Computed values

Q: What does r²SCAN+rVV10 give for hydroxylated monoclinic HfO$_2$($\bar{1}$11), with 2.3 terminal OH and 2.3 bridging OH per nm², after replacing 4.6 OH per nm² by F (1.31 nm^2 surface supercell)?
A: The Bader charge state (average net charge) of newly added F attached to 2 Hf is -0.77 e and the mean F-Hf bond length for added F bonded to 2 Hf is 2.136 Å.